DFT results

When the reaction O-H* + Ru(cymene)(chd) → O-Ru(cymene)(chd·H)* (Ru(cymene)(chd) = (1,3-cyclohexadiene)(p-cymene)ruthenium) on w-CoO(0001) with a bridging OH density of 5.7 × 10¹⁴ cm⁻² (Co native oxide model) (1.40 nm² of surface per supercell) is calculated with rev-vdW-DF2//r²SCAN+rVV10 (remark: r2SCAN+rVV10 missed its lab check on barriers; a lower path may exist; this method nearly closes the oxide's gap), the activation barrier (from the adsorbed state) is 0.97 eV and the transition-state energy (relative to the separated reactants) is 0.02 eV.
We ran transition-state theory on rev-vdW-DF2//r²SCAN+rVV10 on H2 adsorbed on a full inhibitor layer of acetylacetone (enol) (bound by Hacac + OH* → C5H7O2* + H2O; 2.5 per nm²) on amorphous RuO2 film on Ru(0001) bearing 3.8 OH/nm² (model of the native oxide on Ru) (1.57 nm² surface unit cell, gas-phase pressure of 10 Pa) (remark: r2SCAN+rVV10 missed its lab check on layers' densities and losses; its electronic state is in doubt; may be too slow, as its settled product isn't used; one patch of a glass that a learned potential made) and found that its log10 of the equilibrium fractional coverage by the intact molecule, ignoring reactions (250 °C) is -7.6.
When the reaction [C2H5O]* + Ru(EtCp)2 → EtCp* + [C2H5O]Ru(EtCp) (Ru(EtCp)2 = bis(ethylcyclopentadienyl)ruthenium) at a full inhibitor layer of ethanol (bound by EtOH + OH* → C2H5O* + H2O; 3.4 per nm²) on Mo native oxide, modeled as a-MoO3 with 4.1 OH/nm² (1.46 nm² of surface per supercell) is calculated with rev-vdW-DF2//r²SCAN+rVV10 (remark: not checked against measurements; one patch of a glass that a learned potential made), the reaction energy (from the separated reactants to the separated products) is 2.27 eV.
We ran transition-state theory on rev-vdW-DF2//r²SCAN+rVV10 on bis(ethylcyclopentadienyl)ruthenium adsorbed on GaN(0001) with θ(OH) = 0.75 and θ(H2O) = 0.25 per top-layer Ga atom (1.05 nm² surface unit cell, gas-phase pressure of 10 Pa) (remark: not checked against measurements; the polar slab has an unscreened field; the slab has a lower form) and found that its log10 of the equilibrium fractional coverage by the intact molecule, ignoring reactions (250 °C) is -8.1.
We ran transition-state theory on optB88-vdW//r²SCAN+rVV10 on the reaction O-H* + Hf(NMe2)4 → O-Hf(NMe2)3* + HNMe2 (Hf(NMe2)4 = tetrakis(dimethylamido)hafnium) at a full inhibitor layer of 3-hexyne (bound by hexyne + H* → C6H11*; 3.1 per nm²), less one molecule per cell, on TiN(111), with a full layer of O in the places of the next N, and H on one O in three (1.62 nm² cell, gas at 10 Pa) (remark: not checked against measurements; from a constrained structure, not a true saddle; other bonds change too; with estimated vibrations) and found that its log10 of the net rate per site in s⁻¹, ignoring competing reactions (150 °C) is -14.9, its log10 of the net rate per site in s⁻¹, ignoring competing reactions (250 °C) is -13.1 and its log10 of the net rate per site in s⁻¹, ignoring competing reactions (350 °C) is -11.8.
When the reaction Ru(EtCp)2 → Ru(EtCp)* + EtCp* (Ru(EtCp)2 = bis(ethylcyclopentadienyl)ruthenium) at a full inhibitor layer of p-toluidine (bound by toluidine → C7H8N* + ½ H2; 4.0 per nm²) on clean Cu(111) surface (1.48 nm² surface unit cell, gas-phase pressure of 10 Pa) is calculated with transition-state theory on rev-vdW-DF2//r²SCAN+rVV10 (remark: not checked against measurements; a surface atom is drawn up, over an unknown barrier; from a constrained structure, not a true saddle; the final products' energy is unknown; the inhibitors move aside, over an unknown barrier; with estimated vibrations), the log10 of the net rate per site in s⁻¹, ignoring competing reactions (150 °C) is -41.2, the log10 of the net rate per site in s⁻¹, ignoring competing reactions (250 °C) is -33.4 and the log10 of the net rate per site in s⁻¹, ignoring competing reactions (350 °C) is -28.1.
We ran transition-state theory on rev-vdW-DF2//r²SCAN+rVV10 on the reaction O-H* + Hf(NMe2)4 → O-Hf(NMe2)3* + HNMe2 (Hf(NMe2)4 = tetrakis(dimethylamido)hafnium) at a full inhibitor layer of (dimethylamino)dimethyl(3,3,3-trifluoropropyl)silane (bound by SiMe2(C2H4CF3)(NMe2) + H* → SiC5H10F3* + C2H7N; 1.7 per nm²), less one molecule per cell, on amorphous HfO2 film surface with an areal OH density of 6.7/nm² (1.19 nm² surface unit cell, gas-phase pressure of 10 Pa) (remark: not checked against measurements; from a constrained structure, not a true saddle; one patch of a glass that a learned potential made; the true top may be higher; with estimated vibrations) and found that its log10 of the rate constant of the reaction from the adsorbed state in s⁻¹ (250 °C) is 9.4 and its log10 of the reaction probability per collision (250 °C) is -4.8.
When the reaction O-H* + HfCp(NMe2)3 → O-Hf(C5H5)(NMe2)2* + HNMe2 (HfCp(NMe2)3 = (cyclopentadienyl)tris(dimethylamido)hafnium) on amorphous InGaZnO4 film surface with an areal OH density of 6.9/nm² (1.16 nm² surface unit cell, gas-phase pressure of 10 Pa) is calculated with transition-state theory on optB88-vdW//r²SCAN+rVV10 (remark: r2SCAN+rVV10 missed its lab check on sticking probabilities; a lower path may exist; one patch of a glass that a learned potential made; the slab has a lower form; with estimated vibrations), the log10 of the net rate per site in s⁻¹, ignoring competing reactions (150 °C) is 1.4, the log10 of the net rate per site in s⁻¹, ignoring competing reactions (250 °C) is 3.5, the log10 of the net rate per site in s⁻¹, ignoring competing reactions (350 °C) is 4.0 and the log10 of the net rate per site in s⁻¹, ignoring competing reactions (450 °C) is 3.9.